DFT results

[r2SCAN+rVV10] H-terminated Ge(111) (one H per surface Ge atom), etch step (*Ge)SiH2(OH) → *GeH + SiH(OH)(g) (SiH(OH) leaving), lateral cell size: 1.25 nm² (remark: the saddle covers only part of the step): Ge-H distance at the transition state (a bond that the reaction forms) = 1.78 Å, scissile Si–H bond length in the transition structure = 1.73 angstrom, scissile Si–Ge bond length in the transition structure = 2.48 angstrom, ν_imag(TS) (lower bound) = 233 1/cm